{"compound": "Ir3Ge7", "space_group": "No. 229", "system": "neutral missing Ir atom (V_{Ir}), Ir-rich growth conditions", "method": "r2SCAN", "defect formation energy [eV]": 3.54}
{"compound": "AlB2-type Ga2Ba(0001)", "system": "half a layer of Ba termination above 2 Ga", "method": "r2SCAN", "isotropic surface stress f (tensile positive) [N/m]": 0.1}
{"compound": "palladium triphosphide", "space_group": "No. 204", "method": "r2SCAN", "cell volume per atom [Å³/atom]": 17.1}
{"compound": "SnBa5Te6", "space_group": "No. 12", "system": "La incorporated on the Ba sublattice (La_{Ba}), Wyckoff position 2a (0, 0, 0)", "method": "HSE06", "(+1/0) thermodynamic transition level above the valence band edge [eV]": 2.30, "(+1/0) thermodynamic transition level below the conduction band edge [eV]": 0.00}
{"compound": "FeZrSi(101)", "space_group": "No. 62", "system": "ZrSi termination above Zr", "method": "r2SCAN", "surface energy σ [J/m^2]": 2.25}
{"compound": "Zn3Ni2La4(001)", "space_group": "No. 10", "system": "Zn termination above La", "method": "r2SCAN", "WF [eV]": 3.54}
{"compound": "Bi10Se3(01-12)", "space_group": "No. 166", "system": "Se termination above Bi, Bi, Bi and Bi", "method": "r2SCAN+rVV10", "WF [eV]": 4.42}
{"compound": "BaMg3C4O12", "space_group": "No. 155", "system": "F incorporated on the O sublattice (F_{O}), Wyckoff position 9e (0.87, 0, 0.5), at the chemical potential limit most favorable to the defect", "method": "r2SCAN with HSE06 band edges", "formation energy in the +1 charge state with the Fermi level at the valence band maximum [eV]": -1.20, "formation energy in the 0 charge state with the Fermi level at the valence band maximum [eV]": 2.29, "formation energy in the -1 charge state with the Fermi level at the valence band maximum [eV]": 6.42}
{"compound": "Mo2Dy2O7(100)", "space_group": "No. 88", "system": "half a layer of O termination above half a layer of DyMo, half a layer of O and DyMoO3", "method": "r2SCAN+U", "remark": "4f levels left out", "isotropic surface stress f (tensile positive) [N/m]": 1.5}
{"compound": "α-GeTe", "space_group": "R3m", "system": "Y on Ge's site, in the growth that favours it most", "method": "r2SCAN+rVV10 with HSE06 band edges", "remark": "further charges may be stable", "E_form (E_F at midgap) [eV]": 1.06}
{"compound": "monoclinic hafnium dioxide", "system": "W–Y defect pair (W_{Hf}–Y_{Hf})", "method": "r2SCAN", "(+1/0) thermodynamic transition level above the valence band edge [eV]": 2.48, "(0/−1) thermodynamic transition level above the valence band edge [eV]": 3.03, "(−1/−2) thermodynamic transition level above the valence band edge [eV]": 4.45}
{"compound": "Co2LaAs2(103)", "space_group": "No. 139", "system": "Co termination above As", "method": "r2SCAN", "local magnetic moment of the topmost Co atoms [Bohr magnetons]": 1.75}
{"compound": "Pt5ZnAs", "space_group": "P4/mmm", "system": "(101) surface, ending in Pt over Pt and ZnAs and, on the other side, ending in Pt over Pt and Pt", "method": "r2SCAN", "average surface energy [J/m^2]": 1.72, "tensile surface stress averaged over both faces and all in-plane directions [N/m]": 1.2}
{"compound": "V2SiO4(110)", "space_group": "No. 227", "system": "half a layer of V termination above O, from the bulk band edges", "method": "r2SCAN+U", "EA [eV]": 2.10}
{"compound": "Mn3Ni0.25Cu0.75N", "space_group": "No. 221", "system": "random mixed crystal", "method": "r2SCAN", "mixing energy [meV atom⁻¹]": -2.9, "regular-solution coefficient of the mixing energy [eV per shared site]": -0.078, "net spin magnetization [μB per atom]": 0.00, "mass density [g/cm3]": 6.69, "relative volume deviation from Vegard's law [%]": -0.7}
{"compound": "CuAu-I ordered In0.5Ga0.5As", "space_group": "No. 115", "system": "Si–H defect pair (Si_{In}–H_{i}), long-range-ordered alloy", "method": "HSE06", "remark": "shallow levels aren't counted", "highest stable q [e]": 2, "lowest stable charge state [e]": 0}
{"compound": "TbRbS2(10-11)", "space_group": "No. 166", "system": "half a layer of Rb termination above S, from the bulk band edges", "method": "r2SCAN+rVV10", "remark": "4f levels left out", "EA [eV]": 1.98}
{"compound": "wurtzite aluminium nitride", "space_group": "No. 186", "system": "C–Hf defect pair (C_{N}–Hf_{Al})", "method": "r2SCAN", "metastable (+3/+2) thermodynamic transition level above the valence band edge [eV]": -0.69}
{"compound": "BaSn0.5Zr0.5(PO4)2", "space_group": "No. 12", "system": "random mixed crystal", "method": "r2SCAN", "formation enthalpy [eV atom⁻¹]": -2.83}
{"compound": "V2MnAg2SrO8(001)", "space_group": "No. 15", "system": "half a layer of SrO2 termination above V, O, AgO, O, Mn, O, AgO, O, V, SrO2 and V, from the bulk band edges", "method": "r2SCAN+U", "ionisation energy [eV]": 4.66}
{"compound": "MgCaBa4(101)", "space_group": "No. 123", "system": "Ba termination above Ba and CaMg", "method": "r2SCAN", "surface energy σ [J/m^2]": 0.42}
{"compound": "Rh3MgY4O12", "space_group": "No. 2", "system": "O vacancy (V_{O}) diffusion, path: the easiest that leads in all three directions", "method": "r2SCAN on a learned potential's paths", "E_m (3D) [eV]": 1.42}
{"compound": "2H-carborundum", "space_group": "No. 186", "system": "C interstitial (C_{i})", "method": "r2SCAN with HSE06 band edges", "(+2/+1) thermodynamic transition level above the valence band edge [eV]": 0.85, "(+2/+1) thermodynamic transition level below the conduction band edge [eV]": 2.31, "(+1/0) thermodynamic transition level above the valence band edge [eV]": 1.48, "(+1/0) thermodynamic transition level below the conduction band edge [eV]": 1.68, "(0/−1) thermodynamic transition level above the valence band edge [eV]": 2.79, "(0/−1) thermodynamic transition level below the conduction band edge [eV]": 0.38}
{"compound": "Y3.833Sc2.167WO12", "space_group": "No. 148", "system": "random mixed crystal", "method": "HSE06", "computed band gap with SOC [eV]": 4.58}
{"compound": "ordered Mg0.25Zn0.75O(10-1)", "space_group": "No. 8", "system": "MgZnO2 termination above Zn2O2, from the bulk band edges", "method": "HSE06", "EA [eV]": 3.46}
{"compound": "zirconium orthosilicate", "space_group": "No. 141", "system": "F–vacancy defect pair (F_{O}–V_{Si})", "method": "HSE06", "remark": "F_O–v_Si(+1) can rearrange into a lower defect; the host may rearrange around F_O–v_Si(+1); F_O–v_Si can rearrange into a lower defect", "(+1/0) thermodynamic transition level above the valence band edge [eV]": 1.82, "(+1/0) thermodynamic transition level below the conduction band edge [eV]": 4.63}
{"compound": "MgCa5Te6", "space_group": "No. 12", "system": "missing Mg atom (V_{Mg})", "method": "r2SCAN+rVV10 with HSE06 band edges", "number of unpaired spins in charge state -1": 1, "number of unpaired spins in charge state -2": 0.00}
{"compound": "barium digermanate", "space_group": "No. 64", "system": "interstitial H atom (H_{i}), at the allowed chemical potentials that minimize its formation energy", "method": "r2SCAN with HSE06 band edges", "remark": "further charges may be stable", "E_form (E_F at midgap) [eV]": -0.44}
{"compound": "ZrPtAl", "space_group": "P-62m", "system": "(0001) surface, ending in Pt2Al3 over Zr3Pt and, on the other side, ending in Zr3Pt over Pt2Al3", "method": "r2SCAN", "average surface energy [J/m^2]": 2.08, "tensile surface stress averaged over both faces and all in-plane directions [N/m]": 1.5}
{"compound": "titania", "space_group": "No. 136", "system": "He_{i} migration, rutile, q = 0", "method": "r2SCAN", "migration energy along [0 0 1] [eV]": 0.09, "migration barrier ΔE_m in all three dimensions (upper limit) [eV]": 1.19}
{"compound": "2H-MoS2", "space_group": "P63/mmc", "system": "W on Mo's site next to a vacancy of Mo", "method": "r2SCAN", "remark": "W_Mo–v_Mo(-3) may not be converged; v_Mo(-3) may not be converged", "binding energy (positive = bound) for W_{Mo} (q = 0) + V_{Mo} (q = -3) ⇌ (W_{Mo}-V_{Mo}) (q = -3) [eV]": 0.08}
{"compound": "ZnBeSe2", "space_group": "I-42d", "system": "Li on Zn's site, in the growth that favours it most", "method": "r2SCAN with HSE06 band edges", "remark": "further charges may be stable", "E_form (E_F at midgap) [eV]": -0.48}